DFT results

With r2SCAN+rVV10, we obtain for one Xe atom in amorphous SiO<sub>2</sub> network (at one cell's bottleneck, in a ring of 7 Si and 7 O atoms, centred 2.19 Å from the nearest atom of the undisturbed glass, closest contact Xe to O 2.71 Å) (remark: a learned potential made the glass) a length of the hop over the barrier of 4.2 Å, a largest net move of an atom of the glass in the hop over the barrier of 0.3 Å, a barrier of that single hop from its shallower side (at coarser settings) of 1.51 eV and a barrier of that single hop from its deeper side (at coarser settings) of 2.67 eV. Calculations on one HCl molecule in amorphous SiO2 with one OH group to six Si (modelled as Si36O75H6) (at one cell's bottleneck, in a ring of 10 Si and 10 O atoms, centred 2.24 Å from the nearest atom of the undisturbed glass, closest contact H to O 2.12 Å) with r2SCAN+rVV10 (remark: the glass is a bond-switching model) yield a length of the hop over the barrier of 3.7 Å, a largest net move of an atom of the glass in the hop over the barrier of 1.0 Å, a barrier of that single hop from its shallower side (at coarser settings) of 0.37 eV and a barrier of that single hop from its deeper side (at coarser settings) of 0.45 eV.